Computed values

PET-OMAD-S (machine-learned potential) gives a neutral N interstitial in CrMoCN [P-6m2] (32-atom cell, from the pure elements) a defect formation energy of 2.94 eV.
DFT (PBEsol) gives TiCuAl2 [P4/mmm] a cell volume per atom of 14.3 Å3/atom.
DFT (PBEsol) predicts that a (110)-oriented surface of Mn-Fe compound MnFe [P4/mmm] (8.6 Å film) (remark: doubtful) has an E$_{surf}$ of 3.86 J/m2.
revPBE gives a (110)-oriented surface of CsCl-type nickel monoaluminide (12.3 Å film) an E$_{surf}$ of 1.65 J/m2.
DFT (PBE) predicts that the sodium tantalum niobium oxide Na$_2$TaNbO$_6$ [P4/m] has a Voigt–Reuss–Hill shear modulus of 111.2 GPa, a Young's modulus E in the Hill approximation of 264.4 GPa and a frequency of the highest optical mode at Γ in the computed cell of 874.5 1/cm.
DFT (PBE) predicts that a (110)-oriented surface of Fe-Pt-Ni compound FePt$_2$Ni [P4/mmm] (7.7 Å film) has a work function φ of 5.05 eV.
DFT (PBEsol) gives a neutral Ge-on-Pd antisite in Heusler LiPd2Ge [Fm-3m] (32-atom cell) an average DOS within approximately ±0.4 eV of the Fermi level of 0.388 states/eV per atom.
DFT (PBEsol) gives a (101)-oriented surface of potassium iron arsenide KFe$_2$As$_2$ [I4/mmm] (3.6 Å film) a net spin moment of 0.92 μ_B/atom.
PBE+D3(BJ) predicts that the (11-20) surface of Ga3Al2P2As3 [R3m] (8.0 Å film) has an E$_{vac}$ − E$_{CBM}$ of 4.09 eV.
DFT (PBE) predicts that a neutral Ta vacancy in Ta2N [P-31m] (27-atom cell) has an average DOS within approximately ±0.4 eV of the Fermi level of 0.360 states/eV per atom.
r2SCAN+D3(BJ) predicts that Ga12SbTe8Se3 [P31m] (middle pair) has a total spin magnetic moment of the cell of 0.000 μ_B and a maximum local spin moment of 0.000 μ_B.
r2SCAN meta-GGA gives TiNbCu4 [Amm2] an average DOS within approximately ±0.2 eV of the Fermi level of 0.520 states/eV per atom.